Simulation summary

1. SnY$_{2}$CaO$_{6}$ [R3, rhombohedral]: DFT-HSE06 calculated band gap 5.33 eV
2. SrCdCu₄O₆ [Pmm2, no. 25], biaxially strained by +2.4% in the (001) plane: DFT-PBEsol (remark: without LO-TO splitting) highest phonon wavenumber at q = 0 (without LO–TO splitting) 607 cm⁻¹
3. Al$_{3}$ZnY$_{4}$ [P4/mmm, tetragonal]: DFT-HSE06 density of states N(E) averaged over approximately E$_{F}$ ± 0.2 eV 0.353 states/eV per atom
4. Bi$_{2}$TmS$_{4}$Br [P4/mmm, tetragonal]: DFT-r2SCAN density of states N(E) averaged over approximately E$_{F}$ ± 0.2 eV 0.748 states/eV per atom, spin polarisation of the electronic states near the Fermi level -83.21 %, maximum local spin moment 1.681 Bohr magnetons